First-principles data

compound  space group  method  result
HfSb  P2_13  r²SCAN  intraband plasma frequency Ωp 4.1 eV; rms Fermi velocity 0.60 ×10⁶ m/s; ħω_ln 13 meV; ħω̄_2 15 meV; λ⟨ω²⟩ 67 meV²; energy below which phonons contribute 50% of the EPC constant λ 13 meV
SmPdZn  P-62m  r²SCAN  a-axis plasma energy 3.3 eV; Drude plasma energy ħω_p in the c direction 4.6 eV
anti-NiAs-type RhB  -  r²SCAN  intraband plasma frequency Ωp 4.8 eV; rms Fermi velocity 0.84 ×10⁶ m/s; ħω_ln 24 meV; ħω̄_2 37 meV; λ⟨ω²⟩ 230 meV²; energy below which phonons contribute 50% of the EPC constant λ 22 meV
ScAg2  I4/mmm  r²SCAN  intraband plasma frequency Ωp 4.4 eV; rms Fermi velocity 0.62 ×10⁶ m/s; D(EF) including both spins 0.36 per eV per atom; λe-ph 0.15; transport electron-phonon coupling constant 0.16; phonon energy at which the cumulative transport electron-phonon coupling reaches half its total 14 meV
LaMg2Sb2  P-3m1  PBEsol with spin–orbit coupling  intraband plasma frequency Ωp 3.2 eV; rms Fermi velocity 0.51 ×10⁶ m/s; D(EF) including both spins 0.43 per eV per atom; λe-ph 0.34; transport electron-phonon coupling constant 0.42; phonon energy at which the cumulative transport electron-phonon coupling reaches half its total 8.9 meV
Ni6BP2  P-62m  r²SCAN  a-axis plasma energy 4.1 eV; Drude plasma energy ħω_p in the c direction 3.2 eV
Ca2NiPt2  Immm  r²SCAN  a-axis plasma energy 3.8 eV; b-axis plasma energy 3.8 eV; Drude plasma energy ħω_p in the c direction 2.6 eV
Ti3P-type Nb3Si  -  GGA-PBEsol  intraband plasma frequency Ωp 2.1 eV; rms Fermi velocity 0.22 ×10⁶ m/s; D(EF) including both spins 0.56 per eV per atom; λe-ph 0.40; transport electron-phonon coupling constant 0.40; phonon energy at which the cumulative transport electron-phonon coupling reaches half its total 18 meV
SrPd5Ge2  Immm  r²SCAN  a-axis plasma energy 3.2 eV; b-axis plasma energy 5.4 eV; Drude plasma energy ħω_p in the c direction 3.4 eV
HfRuPtZn  F-43m  PBEsol with spin–orbit coupling  intraband plasma frequency Ωp 2.4 eV; rms Fermi velocity 0.62 ×10⁶ m/s; ħω_ln 13 meV; ħω̄_2 16 meV; λ⟨ω²⟩ 16 meV²; energy below which phonons contribute 50% of the EPC constant λ 14 meV
YNiAl4  Cmcm  r²SCAN  intraband plasma frequency Ωp 4.4 eV; rms Fermi velocity 0.60 ×10⁶ m/s; D(EF) including both spins 0.36 per eV per atom; λe-ph 0.33; transport electron-phonon coupling constant 0.34; phonon energy at which the cumulative transport electron-phonon coupling reaches half its total 22 meV
Ti4MoIr3  I4/mmm  r²SCAN  a-axis plasma energy 4.3 eV; Drude plasma energy ħω_p in the c direction 3.1 eV